Computed values

Q: What does PET-OMat-S (machine-learned potential) give for a bromine dopant on a sulfur site in ordered Mg0.5Cd0.5S0.5Se0.5 (space group R3m) (1 in every 7 substituted)?
A: The substitution energy is 0.43 eV.

Task: estimate the GGA-PBE result for Co substituting for Pt in B19 TiPt (space group Pmma) (1 in 16).
Answer: substitution energy 1.32 eV

Task: estimate the PET-OMAD-S+D3(BJ) (machine-learned potential) result for Bi substituting for W in WMoS4 (space group P-6m2) (1 in 4).
Answer: substitution energy 6.27 eV

Task: estimate the rVV10 result for a carbon dopant on a nitrogen site in rock-salt ZrN (space group Fm-3m) (1 in every 16 substituted) (remark: doubtful).
Answer: substitution energy 1.40 eV

Q: What does revPBE give for a chlorine dopant on a sulfur site in Zr2N2S (space group C2/m) ((11-20)-oriented, in-plane biaxial strain of +2.4%, 1 of 7 sites doped) (remark: doubtful: it includes the strain energy of another functional's geometry)?
A: The substitution energy is 0.33 eV.

Task: estimate the MACE-MPA-0+D3(BJ) (machine-learned potential) result for a magnesium dopant on an antimony site (site 1 of 2) in ordered BiSbS0.5Te2.5 (space group Cm) (1 in every 6 substituted).
Answer: substitution energy -1.14 eV

Q: What does r²SCAN give for Sb substituting for Nb in TaNb2N3 (space group P-6m2) (1 in 8) (remark: doubtful: it includes the strain energy of another functional's geometry)?
A: The substitution energy is 5.83 eV.

Q: What does GGA-PBE give for a vanadium dopant on a tantalum site in Ta2NbC2 (space group R-3m) (1 in every 14 substituted)?
A: The substitution energy is 0.40 eV.

Q: What does PBE+D3(BJ) give for a zinc dopant on a gallium site in chalcopyrite CuGaSe2 (1 in every 8 substituted) (remark: doubtful: it includes the strain energy of another functional's geometry)?
A: The substitution energy is 0.24 eV.

Task: estimate the MACE-MPA-0 (machine-learned potential) result for an arsenic dopant on an oxygen site in KTaO3 (space group Pm-3m) (1 in every 24 substituted).
Answer: substitution energy 7.74 eV

Task: estimate the PET-OMat-S (machine-learned potential) result for a phosphorus dopant on a tellurium site (site 3 of 3) in ordered Mg0.5Zn0.5Se0.25Te0.75 (space group Pm) (biaxial ε∥ = +2% in (001) (parent hex. {0001}), 1/12 substitution).
Answer: substitution energy 1.09 eV

Task: estimate the r²SCAN result for an arsenic dopant on a nitrogen site in MoN (space group P63/mmc) (1 in every 16 substituted).
Answer: substitution energy 4.00 eV

Task: estimate the GGA-PBE result for a tellurium dopant on an arsenic site in CaMgAsBr (space group Pmm2) (1 in every 8 substituted).
Answer: substitution energy 0.06 eV

Task: estimate the GGA-PBEsol result for a selenium dopant on an arsenic site (next to 4 Ga) in InGa2As3 (space group Cm) (in-plane biaxial strain of +0.8%, (10-10) orientation (pseudocubic {211}), 1-in-12 substitution) (remark: doubtful).
Answer: substitution energy -0.01 eV

Task: estimate the MACE-MPA-0 (machine-learned potential) result for a germanium dopant on a phosphorus site in chalcopyrite NaPN2 (1 in every 8 substituted).
Answer: substitution energy 1.54 eV

Q: What does GGA-PBE give for an indium dopant on a cadmium site in BaCdAsF (space group P4/nmm) (1 in every 8 substituted)?
A: The substitution energy is 0.86 eV.

Task: estimate the PBE+D4 result for an antimony dopant on a tellurium site in In2CTe (space group R3m) (1 in every 7 substituted) (remark: doubtful: it includes the strain energy of another functional's geometry).
Answer: substitution energy 0.93 eV

Q: What does GGA-PBE give for Si substituting for N in wurtzite GaN (space group P63mc) (1 in 18)?
A: The substitution energy is 5.05 eV.

Q: What does LDA give for a nitrogen dopant on a carbon site (next to 6 Ta) in HfTa3C4 (space group Pm-3m) (1 in every 16 substituted) (remark: doubtful: it includes the strain energy of another functional's geometry)?
A: The substitution energy is -1.97 eV.

Task: estimate the MACE-MPA-0 (machine-learned potential) result for a selenium dopant on a sulfur site in CaS (space group F-43m) (1 in every 16 substituted).
Answer: substitution energy 0.21 eV

Q: What does PBEsol+D3 give for a lead dopant on an arsenic site in SrIn2As2 (space group P63/mmc) (1 in every 12 substituted) (remark: doubtful: it includes the strain energy of another functional's geometry)?
A: The substitution energy is 1.70 eV.

Q: What does SevenNet-l3i5 (machine-learned potential) give for a hafnium dopant on an antimony site in a sheet of GeBiSbTe4 (1 in every 4 substituted)?
A: The substitution energy is -1.42 eV.

Task: estimate the SevenNet-l3i5 (machine-learned potential) result for an indium dopant on a platinum site (site 3 of 3) in ordered PtS0.25Se1.75 (space group Pm) (1 in every 8 substituted) (remark: doubtful: it includes the strain energy of another functional's geometry).
Answer: substitution energy 0.07 eV

Task: estimate the PET-MAD-S 1.6 (machine-learned potential) result for a tin dopant on a hafnium site (next to 6 N) in Hf4CN3 (space group Pm-3m) (1 in every 16 substituted).
Answer: substitution energy 5.62 eV